formula, symmetry, functional, result
MgFeScO₄, Imma, r2SCAN+U, maximum phonon frequency 710 cm-1; highest long-wavelength LO phonon frequency ω_LO 705 cm-1; average phonon frequency ⟨ω⟩ 379 cm-1; Debye temperature from the mean lattice vibrational frequency 726 K; maximum phonon gap width Δω_max 0 cm-1; zero-point energy (ZPE) 70.4 meV atom⁻¹
perovskite praseodymium scandate, -, r2SCAN, maximum phonon frequency 670 cm-1; average phonon frequency ⟨ω⟩ 323 cm-1; Debye temperature from the mean lattice vibrational frequency 619 K; maximum phonon gap width Δω_max 64 cm-1; zero-point energy (ZPE) 60.0 meV atom⁻¹; specific heat at constant volume at 298 K 0.427 kJ/(kg K)